Simulation summary

Ba2LaTaO6 in C2/m, at 10 GPa by r2SCAN meta-GGA (remark: without LO-TO splitting) => highest zone-center phonon frequency 838 cm⁻¹
Cd₂HgSTe₂ in C2, #5 by DFT-LDA => volume 26.5 Å³ per atom
Mg4Te3Se in P63mc by PET-OMat-S (machine-learned potential) => volume 32.5 Å³ per atom
Cd₃HgSe₂Te₂ in P3m1, #156 by PET-OMat-S (machine-learned potential) => lowest optical phonon at the zone centre (negative if imaginary) 20.90 cm⁻¹
Ni₂PtW in I4̄m2, #119 by MACE-MPA-0 (machine-learned potential) => formation energy -0.20 eV per atom
Pb2Sn2MgTe5 in R3m by GGA-PBEsol => formation energy -0.42 eV per atom
As₂BrIZn₄ in I4̄, #82, -1.6% biaxial strain in the (100) plane by HSE06 hybrid DFT => calculated smallest direct gap 2.209 eV
AgAlSe₂ in P4̄m2, #115, +2.4% biaxial strain in the (001) plane by PBEsol+D3(BJ) => energy relative to the unstrained cell 4.415 meV/atom, mean in-plane stress, positive in tension 1.288 GPa
FeCo4Mn in P6/mmm, +1.2% uniaxial strain along [0001] by PBEsol+DMFT => largest lasting moment of a d shell in the paramagnet 1.837 μB, largest instantaneous moment of a d shell 2.734 μB, mass enhancement of the quasiparticles 2.185
BiF₆Tl in R3̄, #148, -1.2% biaxial strain in the (10-10) plane by GGA-PBEsol (remark: without LO-TO splitting) => highest zone-center phonon frequency 504 cm⁻¹
GaHfPtRh in I4̄m2, #119 by optB86b-vdW => formation energy -0.92 eV per atom
BaInPtZn in R3m, #160 by vdW-DF3-opt2 (remark: doubtful: it includes the strain energy of another functional's geometry) => formation energy -0.55 eV per atom
Ag₅Ti in P4/mmm, #123 by GGA-PBEsol => lowest optical phonon at the zone centre (negative if imaginary) 61.81 cm⁻¹
Sc2Te2Se in Cc by evGW0@r²SCAN => calculated band gap 1.69 eV
AuNbTi in P4/nmm, #129 by SevenNet-l3i5 (machine-learned potential) => volume 17.6 Å³ per atom
4H-Ag in P63/mmc, +2% biaxial strain in the (0001) plane, other dimensions held by EAM (force field) (remark: without LO-TO splitting) => highest zone-center phonon frequency 159 cm⁻¹
BaInMgSr in F4̄3m, #216 by r²SCAN+rVV10 (remark: doubtful: it includes the strain energy of another functional's geometry) => formation energy -0.32 eV per atom
Rh5Pb in R32 by r2SCAN meta-GGA => volume 15.1 Å³ per atom
W5Nb4 in C2/m by r2SCAN meta-GGA (remark: without LO-TO splitting) => highest zone-center phonon frequency 259 cm⁻¹
CuInTe2 in I-42d by r2SCAN meta-GGA => lattice constant a 6.233 Å, lattice constant c 12.49 Å, density 5.937 g/cm³, mean distance to the nearest neighbour 2.645 Å, shortest distance from Cu to another atom 2.585 Å [expt.: a = 6.17 Å (chalcopyrite, 300 K), density 6.1 g/cm³ (chalcopyrite)]
Au2Si in Cmcm by WC => calculated band gap 0.00 eV
Au₃Ca₂Si in Pmm2, #25 by LAK (remark: doubtful: it includes the strain energy of another functional's geometry) => formation energy -0.66 eV per atom
MgTaPt6 in Cmmm by vdW-DF2 => volume 17.3 Å³ per atom
Ba₃La in Fm3̄m, #225 by PET-OMat-S (machine-learned potential) => shear modulus (Hill average) 6.13 GPa, Young's modulus (Hill average) 16.05 GPa, elastic constant C11 18.54 GPa, elastic constant C12 11.68 GPa, elastic constant C44 9.04 GPa, Poisson's ratio (Hill average) 0.308